Calculated properties

formula  case  theory  remark  forward activation barrier from the adsorbed reactant [eV]  ETS relative to the gas-phase reactant [eV]
elementary step HCN* + * → CN* + H* on Pt(111)  -  optB88-vdW//rev-vdW-DF2  the same calculation in rev-vdW-DF2 missed its lab check  1.08  0.01
surface reaction Si3H8* → SiH3SiH2SiH2* + H* on silicon-terminated CoSi2(111) precovered with 0.7 iPr-dad/nm²  1.49 nm² cell, iPr-dad: 1,4-diisopropyl-1,4-diazabutadiene  r2SCAN+rVV10//rev-vdW-DF2  the same calculation in rev-vdW-DF2 missed its lab check on clean surfaces' barriers  0.41  -0.24